First-principles data

Hf2TcAl (P4/mmm), (001) surface plane / r2SCAN (remark: on the Hf side of (001), C next to Hf, H to Hf and Tc) / r2SCAN dissociative adsorption energy of CH4 (adjacent fragments): -0.46 eV
MgTiAu2 (Fm-3m), (110) surface plane / r2SCAN (remark: on (110), C next to Ti, H to Mg and Ti) / r2SCAN dissociative adsorption energy of CH4 (adjacent fragments): -0.05 eV
BaAgP (P63/mmc), (10-12) surface plane / r2SCAN (remark: on (10−12), C next to Ba, H to P) / r2SCAN dissociative adsorption energy of CH4 (adjacent fragments): 0.94 eV
Ga2Ti7O6 (C2/m), (20-1) surface plane / r2SCAN (remark: on the O side of (20−1), C next to Ti, H to Ga and Ti) / r2SCAN dissociative adsorption energy of CH4 (adjacent fragments): 0.05 eV
sphalerite-type CdTe, (110) surface plane / r2SCAN (remark: on (110), C next to Cd, H to Te) / r2SCAN dissociative adsorption energy of CH4 (adjacent fragments): 1.89 eV
Fe3Al2Si3 (P-1), (010) surface / r2SCAN (remark: on (010), C next to Al and Fe, H to Fe) / r2SCAN dissociative adsorption energy of CH4 (adjacent fragments): -0.22 eV
Fe2Zn5 (C2/m), (31-1) surface plane / r2SCAN (remark: on (31−1), next to Fe and Zn) / r2SCAN dissociative adsorption energy of CH4 (adjacent fragments): 0.64 eV
FeCuAl (P4/nmm), (110) surface plane / r2SCAN (remark: on (110), C next to Al, Cu and Fe, H to Fe) / r2SCAN dissociative adsorption energy of CH4 (adjacent fragments): 0.41 eV
Tb3Fe2Ni7 (R-3m), (0001) surface plane / r2SCAN (remark: on (0001), next to Ni and Tb) / r2SCAN dissociative adsorption energy of CH4 (adjacent fragments): -0.87 eV
Ba2PtIn3 (Cm), (20-1) surface plane / r2SCAN (remark: on the first side of (20−1), C next to Ba and In, H to Pt) / r2SCAN dissociative adsorption energy of CH4 (adjacent fragments): 0.11 eV
SmPd3Se4 (Pm-3n), (110) surface plane / r2SCAN (remark: on the second side of (110), nearest to Pd) / r2SCAN dissociative adsorption energy of CH4 (adjacent fragments): 0.57 eV
YMn7O12 (Im-3), (110) surface / r2SCAN (remark: on the first side of (110), C next to Mn, H to O) / r2SCAN dissociative adsorption energy of CH4 (adjacent fragments): 0.15 eV
AgInTe2 (I-42d), (110) surface plane / r2SCAN (remark: on (110), nearest to In and Te) / r2SCAN dissociative adsorption energy of CH4 (adjacent fragments): 1.07 eV
PrRhGe (Pnma), (101) surface plane / r2SCAN (remark: on (101), C next to Pr, H to Rh) / r2SCAN dissociative adsorption energy of CH4 (adjacent fragments): 0.24 eV
Mn2FeAl3 (P4/mmm), (103) surface / r2SCAN (remark: on (103), C next to Al and Mn, H to Mn) / r2SCAN dissociative adsorption energy of CH4 (adjacent fragments): 0.08 eV
MgTiGa2 (P4/mmm), (111) surface / r2SCAN (remark: on (111), C next to Mg and Ti, H to Ga, Mg and Ti) / r2SCAN dissociative adsorption energy of CH4 (adjacent fragments): 0.00 eV